Sr3Ag2Zn2P4 in P-3m1, +2.4% biaxial strain in the (10-10) plane | DFT (r2SCAN) | near-Fermi-level density of states (DOS, window half-width ≈ 0.4 eV) 0.059 states/eV per atom | strain energy per atom 9.357 meV/atom | half-trace of the in-plane stress tensor (compression negative) 2.818 GPa
nickel aluminum phosphide Ni12AlP3 in P4/mmm, (100) biaxial strain, ε = -0.8% | hybrid DFT (HSE06) | near-Fermi-level density of states (DOS, window half-width ≈ 0.4 eV) 0.393 states/eV per atom | strain energy per atom 1.396 meV/atom | half-trace of the in-plane stress tensor (compression negative) -2.626 GPa
hafnium titanium selenide HfTi2Se6 in P-31m, 33% unlike-species pairs, P-31m ordering | rev-vdW-DF2 | near-Fermi-level density of states (DOS, window half-width ≈ 0.4 eV) 0.351 states/eV per atom | energy relative to the P-31m ordering with 67% unlike pairs 1.570 meV/atom
SnTiPtSe6 in P-31m | rev-vdW-DF2 | near-Fermi-level density of states (DOS, window half-width ≈ 0.4 eV) 0.338 states/eV per atom | energy per atom referenced to the P312 atomic arrangement -51.95 meV/atom
Au4Y4SiGe3 in Cm, (010) biaxial strain, ε∥ = +2.4%, ε⊥ = 0 | DFT (r2SCAN) | near-Fermi-level density of states (DOS, window half-width ≈ 0.4 eV) 0.386 states/eV per atom | strain energy per atom 15.14 meV/atom | half-trace of the in-plane stress tensor (compression negative) 4.616 GPa
calcium lanthanum platinum silicide CaLa3Pt2Si2 in P-1 | DFT-PBEsol | near-Fermi-level density of states (DOS, window half-width ≈ 0.4 eV) 0.771 states/eV per atom | energy per atom referenced to the Pm atomic arrangement 3.142 meV/atom
lanthanum tungsten oxide LaWO4 in I4_1/a | BEEF-vdW (remark: doubtful: a missing or small moment may come from starting with too little spin, or none) | near-Fermi-level density of states (DOS, window half-width ≈ 0.4 eV) 0.542 states/eV per atom
intermetallic Pd9AgBi2 in P4/mmm, P = 2 GPa | r2SCAN-L | near-Fermi-level density of states (DOS, window half-width ≈ 0.4 eV) 0.630 states/eV per atom
intermetallic TaNbAu8Ag2 in P4/mmm, +1.5% uniaxial strain parallel to [001] | DFT-PBEsol | near-Fermi-level density of states (DOS, window half-width ≈ 0.4 eV) 0.457 states/eV per atom | stress along the uniaxial loading direction (positive for tension) 0.747 GPa
intermetallic Au2AgPd7Sn2 in Cm | DFT-PBEsol | near-Fermi-level density of states (DOS, window half-width ≈ 0.4 eV) 0.451 states/eV per atom
intermetallic HfNb3Pt8 in Immm | TM | near-Fermi-level density of states (DOS, window half-width ≈ 0.4 eV) 0.409 states/eV per atom
AlP5N5As in P-6m2 | rev-vdW-DF2 | near-Fermi-level density of states (DOS, window half-width ≈ 0.4 eV) 0.401 states/eV per atom
intermetallic HfCoPdIn in P-43m | DFT (r2SCAN) (remark: doubtful) | near-Fermi-level density of states (DOS, window half-width ≈ 0.4 eV) 0.357 states/eV per atom | largest local magnetic moment (spin contribution) 1.545 μ_B
Pt2Mo2Se5Te3 in Pm | DFT (LDA) | near-Fermi-level density of states (DOS, window half-width ≈ 0.4 eV) 0.623 states/eV per atom
zirconium platinum germanide ZrPtGe in Pnma | optB88-vdW | near-Fermi-level density of states (DOS, window half-width ≈ 0.4 eV) 0.291 states/eV per atom
intermetallic Cu3IrGa8 in Pm-3m | DFT-PBEsol (remark: doubtful) | near-Fermi-level density of states (DOS, window half-width ≈ 0.4 eV) 0.379 states/eV per atom
nickel zinc oxide NiZn2O4 in Imma, (010) biaxial strain, ε = -0.75% | DFT (r2SCAN) (remark: doubtful: the average over energy may be far from the value at the Fermi level itself, and can even change the other way) | near-Fermi-level density of states (DOS, window half-width ≈ 0.4 eV) 0.337 states/eV per atom
intermetallic ZrTa2W8 in C2/m | HISS | near-Fermi-level density of states (DOS, window half-width ≈ 0.4 eV) 0.417 states/eV per atom
Ge2Si11C in Imm2 | v2-sregTM | near-Fermi-level density of states (DOS, window half-width ≈ 0.4 eV) 0.054 states/eV per atom
Ti3MoSi4C8 in R3m, at 1.5 GPa | optB88-vdW | near-Fermi-level density of states (DOS, window half-width ≈ 0.4 eV) 0.241 states/eV per atom
plutonium silicide PuSi in Pnma | PBEsol+SOC | near-Fermi-level density of states (DOS, window half-width ≈ 0.4 eV) 2.527 states/eV per atom | largest local magnetic moment (spin contribution) 4.769 μ_B | highest atom-resolved orbital moment mL in absolute value 2.443 μ_B
tantalum manganese selenide TaMnSe5 in P2_1/m, -0.75% uniaxial strain parallel to [010] | rVV10 (remark: not the ground state) | near-Fermi-level density of states (DOS, window half-width ≈ 0.4 eV) 0.409 states/eV per atom | spin polarisation near the Fermi level 20.59 % | largest local magnetic moment (spin contribution) 3.413 μ_B | strain energy per atom 0.454 meV/atom | stress along the uniaxial loading direction (positive for tension) -0.812 GPa
intermetallic BaCa3Rh6Cu2 in R3m, -3.6% uniaxial strain parallel to [0001] | r2SCAN+SOC | near-Fermi-level density of states (DOS, window half-width ≈ 0.4 eV) 0.833 states/eV per atom
Mo3Ti3CN5 in P3m1 | hybrid DFT (HSE06) | near-Fermi-level density of states (DOS, window half-width ≈ 0.4 eV) 0.352 states/eV per atom
intermetallic Pt3Rh2Al in Cmmm | DFT-PBEsol | near-Fermi-level density of states (DOS, window half-width ≈ 0.4 eV) 1.114 states/eV per atom | polycrystalline shear modulus in the Voigt-Reuss-Hill approximation 102.0 GPa | VRH-averaged elastic modulus E 270.6 GPa | VRH Poisson's ratio 0.326 | isotropic aggregate VP 4.986 km s⁻¹ | polycrystalline shear wave velocity 2.534 km s⁻¹
intermetallic CoPd2 in Immm, spiral order, spins rotating in 90° steps | DFT-PBEsol | near-Fermi-level density of states (DOS, window half-width ≈ 0.4 eV) 1.284 states/eV per atom | largest local magnetic moment (spin contribution) 1.990 μ_B
Cu5Co7 in P3m1, on the lattice of Rh5Co7 | DFT (r2SCAN) | near-Fermi-level density of states (DOS, window half-width ≈ 0.4 eV) 0.660 states/eV per atom | spin polarisation near the Fermi level -57.47 % | largest local magnetic moment (spin contribution) 2.111 μ_B
Co3Si in Pm-3m, spins ferromagnetic | HSE12s | near-Fermi-level density of states (DOS, window half-width ≈ 0.4 eV) 0.188 states/eV per atom | spin polarisation near the Fermi level 30.88 % | largest local magnetic moment (spin contribution) 1.725 μ_B
TaSiC2 in P3m1, (0001) biaxial strain, ε = -0.8% | DFT-PBEsol | near-Fermi-level density of states (DOS, window half-width ≈ 0.4 eV) 0.340 states/eV per atom | strain energy per atom 2.153 meV/atom | half-trace of the in-plane stress tensor (compression negative) -3.410 GPa
PbGe11Si2 in R3m | GFN1-xTB (tight binding) | near-Fermi-level density of states (DOS, window half-width ≈ 0.4 eV) 0.111 states/eV per atom
ordered AlP0.5As0.5 in P-3m1 | TPSS | near-Fermi-level density of states (DOS, window half-width ≈ 0.4 eV) 0.181 states/eV per atom
intermetallic NbW2Mo8 in C2/m, (010) biaxial strain, ε∥ = -2.4%, ε⊥ = 0 | HSE03 | near-Fermi-level density of states (DOS, window half-width ≈ 0.4 eV) 0.424 states/eV per atom | strain energy per atom 41.13 meV/atom | half-trace of the in-plane stress tensor (compression negative) -18.51 GPa